Formula; Case; Functional; Energy relative to the unstrained cell [meV/atom]; Mean in-plane stress, positive in tension [N/m]
ordered Hf0.5Zr0.5S2; two-dimensional crystal, biaxially strained in plane by +1.5%; r²SCAN; 5.110; 1.437